DFT results

rutile TiO2 in P42/mnm, (100) surface, 4.6 Å film | PBE | computed VBM–CBM gap: 3.24 eV [experiment: bulk TiO2 (rutile, P42/mnm): band gap 3.06 eV (298 K, stated as direct)]
WSeTe in #164, free-standing 2D crystal, 3 layers | rev-vdW-DF2 (remark: doubtful) | valence band maximum below the vacuum level: 4.21 eV
(112̄0)-oriented NiAs-type ZrTe surface in #194, 5.5 Å film | LDA (remark: doubtful: it includes the strain energy of another functional's geometry) | surface formation energy: 1.19 J m-2
GeSi₃O₈ in #5, antimony-for-silicon substitution (site 1 of 2), 1 in 12 | r2SCAN | computed largest eigenvalue gap in the neighborhood of the Fermi level: 2.312 eV | computed electronic gap between occupied and empty levels: 1.282 eV
GeSi₇ in #215 | PBE | lattice parameter a: 5.501 Å
V₂MnCo in #123 | PBEsol | density of states N(E) averaged over approximately E_F ± 0.2 eV: 0.845 states/eV per atom | mean Fermi velocity ⟨v_F⟩: 2.575 10⁵ m/s | spin polarization near E_F: 41.69 % | largest local spin magnetic moment μ_spin: 1.092 μ_B | Hill-averaged shear modulus G_H: 91.66 GPa | Hill-averaged Young's modulus: 243.3 GPa
(112̄0)-oriented SrBiSbO₆ surface in #149, 5.4 Å film | HSE06@PBE | computed VBM–CBM gap: 2.97 eV
normal spinel Zn₂SnO₄ | r2SCAN (remark: doubtful: it includes the strain energy of another functional's geometry) | heat of formation: -1.65 eV per atom